## AgIn intermetallic (space group P3m1, No. 156), -0.8% axial strain in the [0001] direction
DFT-r2SCAN results
Fermi-surface average of vF: 9.939 10⁵ m/s
E_strain: 0.386 meV atom⁻¹
tension-positive uniaxial stress: -0.696 GPa

## TiTaGe2 (space group Cmmm), at 5 GPa
DFT-PBEsol results
remark: doubtful
Fermi-surface average of vF: 4.391 10⁵ m/s